Calculated properties

According to rev-vdW-DF2, the reaction SiF2I* → SiFI* + F* on Ni-terminated δ-Ni2Si(100) (axes b < a < c) (remark: this method missed its lab check; a bond is so stretched that an adsorbate may be little more than its pieces) has an activation barrier from the adsorbed reactant of 1.23 eV.
At the optB88-vdW//rev-vdW-DF2 level, the reaction C2H5* → CH3* + CH2* on Al/Sc-terminated Al3Sc(111) (remark: the same calculation in rev-vdW-DF2 missed its lab check) shows an activation barrier from the adsorbed reactant of 1.76 eV.
At the r²SCAN+rVV10//rev-vdW-DF2 level, splitting of chemisorbed Ru(OH) into a ruthenium adatom and adsorbed OH on Ru(101̄5) (remark: the same calculation in rev-vdW-DF2 missed its lab check) shows an activation barrier from the adsorbed reactant of 0.62 eV.
At the rev-vdW-DF2 level, RhCl(CO)₂* → RhCl(CO)* + CO* on CH₃/Rh(111) (CH₃ precoverage = 6.0 nm⁻²) (in-plane cell area 1.01 nm²) (remark: this method missed its lab check on clean surfaces' barriers; the barrier may be too high, as the path starts above the reactants' lowest state; the layer rearranges into a higher form than its reference, and a lower one may exist; the search may have missed a lower arrangement of the layer) shows an activation barrier from the adsorbed reactant of 0.38 eV, an energy of the transition state relative to the gas-phase reactant of -2.75 eV and an energy of the transition state less that on the clean surface, both relative to the gas of 0.54 eV.
At the RPBE//rev-vdW-DF2 level, the reaction SiH3Cl* → SiH2Cl* + H* on W(110) (remark: it probably has a faster way to split) shows an activation barrier from the adsorbed reactant of 0.02 eV and an energy of the transition state relative to the gas-phase reactant of -2.05 eV.
According to rev-vdW-DF2, the elementary step CHCHCHCCH* → CHCHCHC* + CH* over (Ni,Si)-terminated NiSi(010) indexed with b < a < c (remark: this method missed its lab check; the surface itself rearranges) has an activation barrier from the adsorbed reactant of 1.32 eV.
According to r²SCAN+rVV10//rev-vdW-DF2, CH₃C* → CH₃* + C* on Si-terminated PtSi(011) (b < a < c setting) (remark: the same calculation in rev-vdW-DF2 missed its lab check; the surface itself rearranges) has an activation barrier from the adsorbed reactant of 2.82 eV.
According to r²SCAN+rVV10//rev-vdW-DF2, the reaction CCCHCHCC* → CHCHCC* + C2* on Si/Ti-terminated C54-TiSi2(131) (axes a < b < c) (remark: the same calculation in rev-vdW-DF2 missed its lab check; the saddle has no imaginary mode on a rigid slab; a much lower path may exist; the saddle is mainly another motion than the bond's breaking) has an activation barrier from the adsorbed reactant of 1.78 eV.
At the r²SCAN+rVV10//rev-vdW-DF2 level, *IrF₂ → *IrF + *F over Ir(111) (remark: the same calculation in rev-vdW-DF2 missed its lab check) shows an activation barrier from the adsorbed reactant of 0.14 eV.
At the optB88-vdW//rev-vdW-DF2 level, CNH₂* dissociation into NH₂* and C* on the Al/Ir-terminated IrAl(110) surface (remark: the same calculation in rev-vdW-DF2 missed its lab check; the surface itself rearranges) shows an activation barrier from the adsorbed reactant of 1.50 eV.
At the optB88-vdW//rev-vdW-DF2 level, the dissociation of adsorbed Al(C₂H₅)₃I into adsorbed Al(C₂H₅)₂I and C₂H₅ on the Al-terminated Al₃Ti(110) surface (remark: the same calculation in rev-vdW-DF2 missed its lab check; the saddle is mainly another motion than the bond's breaking) shows an activation barrier from the adsorbed reactant of 0.33 eV.
According to RPBE//rev-vdW-DF2, the reaction Mo(acac)* → Mo(CH3C(O)CHC(CH2)O)* + H* on Mo(111) (acac: acetylacetonate) has an activation barrier from the adsorbed reactant of 0.57 eV.